First-principles data

Crystal	Space group	System	Functional	Remark	Result
amorphous In-Ga-Zn oxide (In:Ga:Zn = 1:1:2)	-	O atom (bonded to 3 In and 1 Ga; to 3 In and 1 Zn without the defect; 3.89 Å from the defect) at an O vacancy holding one H (charge -1; as H on metal; the missing O was bonded to 1 In, 1 Ga and 2 Zn; nearest metals Zn at 2.1 Å, In at 2.3 Å, Zn at 2.3 Å, Ga at 2.5 Å and Ga at 3.4 Å)	DFT-r2SCAN	such values missed their lab check; a learned potential made the glass; metals trap two of the electrons, and in HSE06 such forms are almost never as stable as charge +1; includes a lasting rearrangement of the glass	electric quadrupole coupling constant C_Q of the O-17 nucleus 2.47 MHz; quadrupolar asymmetry parameter η<sub>Q</sub> 0.41
ZnO (P63mc) with Zr on 2.78% of the Zn sites (1.2×10²¹ cm⁻³)	-	periodic array of neutral dopants, at the undoped r2SCAN lattice, no spin-orbit coupling	DFT-r2SCAN	the same calculation in HSE06 missed its lab check	rigid-band blue shift of the absorption edge of the undoped host at the same electron density 1.891 eV; rigid-band electron optical effective mass of the undoped host at equal carrier density 0.566 m0; unscreened Drude plasma frequency of the pure host with equivalent rigid-band electron doping 2.39 eV
amorphous oxide with a metal composition of In:Ga:Zn = 1:3:2	-	Ga atom (bonded to 4 O; 1.90 Å from the defect) at an O vacancy (charge +2; the missing O was bonded to 3 Ga; nearest metals Ga at 1.9 Å, Ga at 1.9 Å, Ga at 2.4 Å, Zn at 2.7 Å and Zn at 3.1 Å)	LAK on r2SCAN geometries	such values missed their lab check; a learned potential made the glass	C_Q (e²qQ/h) of ⁷¹Ga 26.2 MHz
gas-phase reaction Ru(hfac)3 → Ru(hfac)2 + hfac	-	hfac: hexafluoroacetylacetonato	r2SCAN-D4//PBE0-D3(BJ)	not checked against measurements	BDE_298 356.9 kJ mol⁻¹
cyclo[CH<sub>2</sub>CH<sub>2</sub>CHCHCH<sub>2</sub>CHCHCH]* → cyclo[CH<sub>2</sub>CHCHCHCH<sub>2</sub>CHCHCH]* + H* on Si-terminated PtSi(011) (b < a < c)	-	-	harmonic transition-state theory on RPBE//rev-vdW-DF2	-	log10(k<sub>rev</sub>/s⁻¹) at 300 °C, per site at unit coverages 2.8
bromellite (BeO)	-	P replacing O (P<sub>O</sub>), q = -1	DFT-HSE06	-	on-site force constant of P along the softest direction 29.9 eV/Å²; middle eigenvalue of the on-site force-constant matrix of P 30.0 eV/Å²; largest eigenvalue of the on-site force-constant matrix of P 30.0 eV/Å²
GaN	P6<sub>3</sub>mc	ordered alloy with silicon at a site fraction x = 1/8 on the nitrogen sublattice, wurtzite phase, neutral Ga<sub>8</sub>N<sub>7</sub>Si cell with P3m1 symmetry, under uniaxial tensile stress in the [0001] direction	DFT-r2SCAN	-	transverse strain ε<sub>⊥</sub> orthogonal to [2-1-10] and the load under an applied tensile strain of 10% -1.4 %; transverse strain ε<sub>⊥</sub> orthogonal to [2-1-10] and the load under an applied tensile strain of 10.3% -1.5 %; transverse strain ε<sub>⊥</sub> orthogonal to [2-1-10] and the load under an applied tensile strain of 12.5% -1.2 %
Gd/Ta co-substituted ZrO<sub>2</sub> (monoclinic, P21/c) with cation fractions of 6.25% and 6.25%, respectively	-	stress-free, Zr<sub>28</sub>Gd<sub>2</sub>Ta<sub>2</sub>O<sub>64</sub> SQS supercell, one configuration	HSE06 on r2SCAN+rVV10 geometries	not checked against measurements; 4f levels left out	shift of the highest occupied level from its position in the polar Pca2_1 phase, using anion alignment -0.02 eV; conduction band edge relative to that of the polar Pca21 phase, with levels aligned at the anions -0.18 eV
SiI3OCH(CH2N(CH3)2)(CH3) adsorbed on Ni/Si-terminated NiSi(111)	-	-	rev-vdW-DF2	this method missed its lab check on binding energies	ΔG<sub>ads</sub> (harmonic approximation, 200 °C, 10 Pa) -0.16 eV; ΔG<sub>ads</sub> (harmonic approximation, 300 °C, 10 Pa) 0.16 eV; ΔG<sub>ads</sub> (harmonic approximation, 400 °C, 10 Pa) 0.48 eV
amorphous oxide with a metal composition of In:Ga:Zn = 1:1:4	-	O atom (bonded to 2 Ga and 2 Zn; 2.94 Å from the defect) at an O vacancy (charge +2; the missing O was bonded to 1 Ga and 3 Zn; nearest metals Zn at 2.2 Å, Zn at 2.4 Å, Ga at 2.4 Å, Zn at 2.6 Å and Ga at 3.1 Å)	LAK on r2SCAN geometries	such values missed their lab check; a learned potential made the glass	electric quadrupole coupling constant C_Q of the O-17 nucleus 3.22 MHz
Pb adatom on substrate-free graphene with a nanopore of four missing atoms (one C and its three nearest neighbours)	-	-	HSE06+rVV10 on r2SCAN+rVV10 geometries	the same calculation in r2SCAN+rVV10 missed its lab check	E<sub>sheet</sub> + E<sub>free</sub> atom − E<sub>sheet</sub>+atom at the most stable site 2.29 eV; E<sub>TS</sub> (through-sheet penetration, free atom = 0) 0.02 eV; most favourable site energy, adatom on the perfect sheet taken as zero -1.83 eV; energy at the top of the pass-through path measured from the adatom state on the pristine monolayer 0.48 eV
am-SiO<sub>2</sub> with a surface concentration of 4.1 Si-CH<sub>3</sub> moieties per nm²	-	C atom (in C7H6O; bonded to H and 2 C; one of 5 alike) of reacted benzaldehyde (turned into C8H9O (with CH3 from the slab, on Si)), adsorbed at a surface density of 0.69 × 10¹⁴ per cm²	HSE06 ΔSCF on r2SCAN+rVV10 geometries	not checked against measurements; one small patch, and a learned potential made the glass; other products may be lower	core-level C 1s binding-energy shift (relative to C bonded to H and 2 C in gaseous benzaldehyde, 1.39 and 1.39 Å from its heavy neighbours) -1.62 eV